First-principles data

Calculations on c-[C(CH)CHCHCHCH]* → CHCHCHCHCCH* on Ir(100) with rev-vdW-DF2 yield a transition-state C–C bond length for the bond being broken of 1.97 Å, a ν_imag of the transition state (magnitude, slab frozen) of 456 cm^-1, a transition-state net Bader charge of the adsorbate of -0.49 e and a zero-point energy contribution to the forward activation barrier of -0.06 eV.